| Compound | Symmetry | Method | Shear modulus [GPa] | Young's modulus [GPa] | Poisson ratio | Density [g/cm³] | Hydrostatic bulk modulus [GPa] | Universal anisotropy index |
|---|---|---|---|---|---|---|---|---|
| YSc2ZnO | P4/mmm | r²SCAN | 72.3 | 175 | 0.21 | 4.81 | 99.2 | 0.08 |